formula & space group & functional & remark & magnetic moment per atom [μB per atom] \\
\hline
rhombohedral antimony(III) telluride & - & r2SCAN+U+rVV10 & - & 0.0 \\
Ba$_{12}$Ga$_3$O$_5$ & Ia-3d, No. 230 & HSE06+D3 & - & 0.0 \\
NdCu2Zn9 & I41/amd & DFT-r2SCAN & 4f moments left out & 0.0 \\
orthorhombic TbNiGe$_2$ & Cmcm, No. 63 & revTPSS & 4f moments left out & 0.0 \\
Ti4Ge3Si & P21/m & DFT-r2SCAN & - & 0.0 \\
Ni$_4$O$_9$Ta$_2$ & Pbcn, No. 60 & DFT-r2SCAN & - & 0.0 \\
Mg$_8$N$_6$Zn & P6$_3$/mcm, No. 193 & DFT-r2SCAN & - & 0.0 \\
TlIn2GaTe4 & I222 & r2SCAN+rVV10 & - & 0.0 \\